crystal; space group; system; functional; strain energy [meV atom⁻¹]; ⟨σ_∥⟩ (tension positive) [GPa]
CaSnTe2; P4/mmm; -4.5% biaxial strain in the (001) plane, other dimensions held; SOGGA11; 65.02; -8.045